formula, symmetry, case, method, remark, result
wurtzite AlN with Zn on 8.33% of the cation sites and Ti on 8.33% of the cation sites, -, "(0001) film at +1% biaxial strain, one quasi-random Al40Zn4Ti4N48 cell, single domain", r²SCAN+rVV10, -, clamped-ion piezoelectric stress constant e33 -0.51 C m⁻²; internal-strain contribution to the piezoelectric constant e33 2.48 C m⁻²; frozen-ion elastic constant C33 428 GPa
a-InGaZnO4, -, "Ga atom (bonded to 4 O; to 5 O without the defect; 1.09 Å from the defect) at an O vacancy (charge 0; the missing O was bonded to 2 Ga and 1 Zn; nearest metals Ga at 1.1 Å, Zn at 2.1 Å, Ga at 2.8 Å, Ga at 3.0 Å and Ga at 3.2 Å)", LAK on r²SCAN geometries, "such values missed their lab check; a learned potential made the glass; the sign means little, as η is near 1", ⁷¹Ga quadrupole coupling constant (C_Q) -21.7 MHz
Si on Al's site in a stack of amorphous Al2O3 between Mo(110) electrodes with 6.2 more O per nm², -, "2.9 Å from the electrode's outer plane at interface 1, at a site bonded to 5 O, 8.9×10¹³ per cm²", HSE06, one site in one model; includes another atom's leaving its site, "number of electrons donated to the metal gate by the defect, Bader partitioning 0.41; Bader charge on Si 3.31 e"
self-localized holes in the peroxide configuration (q = +2) in an amorphous In-Zn-O network with 1 In to every 2 Zn, -, "on atoms within a few Å of an O site at the top of the valence band, originally bonded to Zn at 1.87 Å, Zn at 1.90 Å, Zn at 1.92 Å, Fermi level at the conduction band minimum, against the perfect film", r2SCAN, "a learned potential made the glass; not checked against measurements, and a related check on crystals missed; one site in one model; the holes would rather be in the valence band", "defect formation energy, q = +2 2.14 eV"
amorphous In2O3, -, "O atom (bonded to 3 In; 3.24 Å from the defect) at an O vacancy (charge +2; the missing O was bonded to 4 In; nearest metals In at 2.2 Å, In at 2.5 Å, In at 2.9 Å, In at 3.0 Å and In at 3.6 Å)", HSE06 on r²SCAN geometries, such values missed their lab check; a learned potential made the glass, ¹⁷O quadrupolar coupling constant C_Q 6.24 MHz
an N dangling bond (backed by two Si) near the interface of SiO2 on Si3N4 (model 2), -, 0.9 Å into the amorphous Si3N4 from interface 2, TASK, one site in one model; shallow levels aren't counted, equilibrium trap charge state with EF at Ev of a-Si3N4 0.00 e; stable charge state with the Fermi level at the conduction band minimum of a-Si3N4 -1 e
Si dangling bond (backed by two Si and one O) near the interface of SiO2 on Si(001) under 1.5% biaxial tension, -, "0.7 Å into the Si from interface 2, total charge 0, reaction: Si• + H2 → Si-H + H", r²SCAN+rVV10, "one path at one site in one model; the released atom ends up bonded, not free; the same calculation in HSE06 missed its lab check", energy barrier from the initial state to the transition state 0.47 eV; backward barrier 0.56 eV; EFS − EIS -0.09 eV
"OH-terminated α-cristobalite SiO2(101), 4.9 single SiOH/nm²", -, "reaction O-GaMe2* + H2O + H2O → O-GaMe(OH)* + CH4 + H2O (co-reactant's ligand exchange; following O-H* + GaMe3 → O-GaMe2* + CH4; the grafted Ga is bonded to one O and one OH of the surface), 1.63 nm² cell", ωB97M-V//r²SCAN+rVV10, r2SCAN+rVV10 missed its lab check on barriers, forward reaction barrier from the adsorbed state 1.38 eV; transition-state energy relative to the separated reactants -0.07 eV; ΔE‡_rev (adsorbed products) 1.98 eV
gaseous TiCpF, -, name: (cyclopentadienyl)fluorotitanium, binary-encounter-Bethe (BEB) theory on Hartree-Fock orbitals with an ωB97M-V threshold, not checked against measurements; Hartree-Fock's electronic state may differ from DFT's, Maxwellian-averaged ionization rate coefficient at an electron temperature of 2 eV 7.3e-16 m³/s; Maxwellian-averaged ionization rate coefficient at an electron temperature of 3 eV 4.2e-15 m³/s; Maxwellian-averaged ionization rate coefficient at an electron temperature of 5 eV 2.2e-14 m³/s; Maxwellian-averaged ionization rate coefficient at an electron temperature of 10 eV 1e-13 m³/s
"baddeleyite-type (P21/c) HfO2 with 12.5% V substitution and 3.12% charge-compensating vacancies, both as a share of cation sites", -, "stress-free, one quasi-random Hf27V4O64 cell", r²SCAN+rVV10, -, average effective coordination number of V 4.1; average bond distance of V to its bonded neighbors 1.776 angstrom; average effective coordination number of Hf 6.5; average bond distance of Hf to its bonded neighbors 2.115 angstrom; average effective coordination number of O 2.9; average bond distance of O to its bonded neighbors 2.047 angstrom
acid hydrolysis of the Ge–O bond in the GeO2 cluster model Ge(OH)F2-OGe(OH)3 by aqueous H3O⁺, -, "3 further explicit waters, etchant at 1 mol/L, associative path", LC-ωPBE-D3(BJ)/SMD//B3LYP-D4, "this method missed its lab check; probably too high, as the hydronium must stay beside the bond", "ΔG(separated reactants → reactant complex) at 25 °C 31.4 kJ mol⁻¹; ΔG of TS1 for Ge-O bond formation at 25 °C with respect to the separate reactants 50.8 kJ mol⁻¹; free energy of intermediate 1 (adduct) at 25 °C with respect to the separated reactants 24.5 kJ mol⁻¹; Gibbs free energy change ΔG on going from the separated reactants to the second TS (Ge–O bond formation) at 25 °C 60.3 kJ mol⁻¹; ΔG of the second intermediate vs. separated reactants (adduct, 25 °C) 20.4 kJ mol⁻¹; Gibbs free energy of the third intermediate (adduct) relative to the separated reactants at 25 °C 25.3 kJ mol⁻¹"
P1 Ru1 Ti1, "P-62m, #189", r2SCAN structure, LAK + Boltzmann transport with a constant mean free path, the same calculation in r2SCAN missed its lab check; so anisotropic that a polycrystal's value can lie far from the mean, effective carrier density derived from the magnitude of the averaged Hall coefficient at 295 K 1.63 ×10²² cm⁻³; Hall mobility μH at 295 K per nanometer of mean free path 2.49 cm2/V·s
amorphous Si3N4 with 4.3 NH2 and 4.3 NH per nm², -, "tetrakis(dimethylamido)hafnium adsorbed on a full inhibitor layer of acetylacetone (enol) (bound by Hacac + NH2* → C5H7O2* + NH3; 3.4 per nm²), 1.16 nm² cell", transition-state theory on optB88-vdW//r²SCAN+rVV10, not checked against measurements; one patch of a glass that a learned potential made; the slab has a lower form; with estimated vibrations, log10 of the rate coefficient for molecular desorption in s⁻¹ at 150 °C 10.3; log10 of the rate coefficient for molecular desorption in s⁻¹ at 250 °C 12.9
elementary step CH3N* → CH3* + N* at the Co/Si-terminated (110) surface of CoSi2, -, -, RPBE//rev-vdW-DF2, -, barrier height from the adsorbed reactant to the transition state 2.50 eV
gallium nitride, -, "substitutional Al impurity at the Ga site paired with interstitial N, charge 0, spin 1/2, about C1 symmetry, nucleus: N with 1 N at 1.36 Å, 2 Ga at 1.89 to 1.95 Å and 1 Al at 2.15 Å, part of the defect, 1.36 Å from the atom with the most spin", HSE06, -, p-orbital spin population in the atom's PAW sphere 0.175 electrons
single adatom of Ru on Ta(110) with one quarter of its top-layer sites taken by Cr, -, -, PBEsol, the added element's arrangement is assumed, "nearest-neighbour distance to Cr at the preferred adsorption site 2.21 angstrom; perpendicular height over the clean surface's highest atom, in the most favorable site 1.52 angstrom; Bader charge q in the most favorable site -0.85 e; adatom local spin magnetic moment, magnitude, by Hirshfeld analysis at the energetically most favorable site 0.00 Bohr magnetons"
two-atom system of uncharged Sc and Ga in free space, -, lowest electronic state found, scalar-relativistic r²SCAN, -, gap from the lowest to the next electron configuration found with the atoms 2.4 Å apart 0.09 eV
O/ML-MoS2 at 5.7 O per nm², -, 1.40 nm² cell, r²SCAN+rVV10, "a rebuilt layer, which a real surface needn't reach", "E_VBM − E_vac of the slab -7.52 eV; lowest empty electronic level of the slab, measured from vacuum -6.92 eV"
gaseous SiCl3(OSiMe3), -, name: trichloro(trimethylsiloxy)silane, r²SCAN-D4//ωB97X-D3(BJ), not checked against measurements, vertical ionization potential 9.86 eV; adiabatic ionization energy 9.33 eV; adiabatic electron affinity Eea 0.52 eV; VDE (anion) 2.70 eV
polar Pca2₁ HfO2 containing Ba on 6.25% of cation sites together with compensating O-site vacancies on 3.12% of O sites, -, "stress-free, one quasi-random Hf30Ba2O62 cell", PBEsol, not checked against measurements, one third of the trace of the optical dielectric tensor 5.08
hafnium oxide, "P21/c, #14", "baddeleyite structure, axes a < b < c, β = 100°, in biaxial tension in (100), equal strains in the plane, free along its normal", r2SCAN, -, tension-positive in-plane direct stress along [010] at the highest stress reached 16.5 GPa; in-plane normal stress perpendicular to [010] at maximum stress (tension positive) 14.9 GPa; shortest Hf–O bond length at peak stress among bonds present in the unstrained crystal 2.05 angstrom; longest Hf-O distance at maximum stress among pairs that are neighbours in the undeformed lattice 2.51 angstrom; min. O-O distance at max. stress (neighbors defined at zero strain) 2.49 angstrom; maximum O-O distance at maximum stress among pairs that are neighbors at zero strain 2.62 angstrom
the reaction SiF2I2* → SiF2I* + I* on Si-terminated MnP-type RhSi(011) (axes b < a < c), -, -, rev-vdW-DF2, not checked against measurements, reaction energy with each species adsorbed separately -1.55 eV
beta-Ga2O3, C2/m, "N on O's site, on the O site with 4 Ga neighbours at a mean 2.01 Å, net spin 1 μB at charge 0 and 0 μB at charge -1, in a metastable form at charge 0", HSE06, "such barriers missed their lab check, and real ones can be far lower", "electron capture barrier Eb (classical, CCD, initial charge state q = 0) 0.14 eV; Marcus barrier height for electron trapping at the defect with charge 0 0.23 eV"
an extra Cu atom in amorphous LaAlO3, -, "charge +2, mean over cells' lowest sites", r2SCAN, this method missed its lab check; a learned potential made the glass, nearest-neighbor distance of Cu 1.92 angstrom
CH3C(CH3)N adsorbed on Al-terminated Al3Ta(110), -, -, rev-vdW-DF2, -, adsorbate net charge from Bader charge analysis -0.99 e; Δφ on adsorption at 1.4 nm² per adsorbate -0.53 eV; harmonic ν_max of the adsorbate 3015 1/cm
PFO(ads) on Ru(0001), -, -, RPBE//rev-vdW-DF2, the same calculation in rev-vdW-DF2 missed its lab check, "formation energy referenced to gas-phase H2O, PH3, HF and H2 -1.72 eV"
two-atom system of uncharged Zr and I in free space, -, "lowest electronic state found, classical scattering by the repulsive part of the potential, I striking Zr at rest, by laboratory energy", scalar-relativistic r²SCAN, not checked against measurements, −(1/N)(dE/dx)_n at E = 239 eV 674 eV Å²; −(1/N)(dE/dx)_n at E = 717 eV 1240 eV Å²; −(1/N)(dE/dx)_n at E = 2391 eV 2220 eV Å²; −(1/N)(dE/dx)_n at E = 7173 eV 3570 eV Å²
the reaction AlH(CH3)2I* → AlH(CH3)2* + I* on Al-terminated Al3Ti(110), -, -, harmonic transition-state theory on rev-vdW-DF2, this method missed its lab check on barriers; the path may not begin at the reactant's pose, "log10 of the reverse rate coefficient in s⁻¹ per surface site at 300 °C, for unit coverages of the reacting species 11.2"
Ru(EtCp)2 adsorbed on bare rutile TiO2(110), -, "coverage 0.87 per nm², intact", rev-vdW-DF2//r²SCAN+rVV10, not checked against measurements; depends on the slab's thickness, "adsorption energy, negative when adsorption is favourable -0.99 eV"
α-AlF3(01-12) with one extra AlF3 formula unit, -, "ligand transfer F* + Si(CH3)4 → CH3* + SiF(CH3)3, which hands CH3 to the added Al atom (originally bonded to 5 F), 1.92 nm² cell", RPBE//r²SCAN+rVV10, r2SCAN+rVV10 missed its lab check on barriers; a higher saddle may lie on the way; the barrier may be largely the molecule's release from another site, "intrinsic barrier from the adsorbed state 1.30 eV; transition-state energy relative to the separated reactants 1.47 eV; barrier for the reverse step, starting from the adsorbed products 1.66 eV"
"thermal ALD of Ni2Si on Ni-terminated δ-Ni2Si(100) (axes b < a < c) from Ni(iPr-amd)2, then Si2H6", -, "doses: 10 Pa for 2 s then 100 Pa for 10 s, with 5 s purges, iPr-amd: N,N'-diisopropylacetamidinate", a mean-field microkinetic model on optB88-vdW//rev-vdW-DF2 (worse than guessing on published processes), "this model missed its lab check; growth from the precursor alone may be false; the model has no sink for the precursor's carbon, so any that stays limits growth; saturation is unsure, as dense layers rebuild the surface; unlimited, CVD-like growth from an endless supply of gas, off the film's composition, with solid C favoured; the amount may depend on the film's assumed reach", net Ni loading per cycle at T = 200 °C 72 atoms/nm²; net Si loading per cycle at T = 200 °C 140 atoms/nm²
gas-phase reaction [La(SiMe3)3]2 → 2 La(SiMe3)3, -, -, a collision-limit estimate on PBE0-D3(BJ), not checked against measurements, upper limit of log10 k∞ (k∞ in s⁻¹) at 200 °C -15.1; upper limit of log10 k∞ (k∞ in s⁻¹) at 300 °C -8.4; upper limit of log10 k∞ (k∞ in s⁻¹) at 400 °C -3.8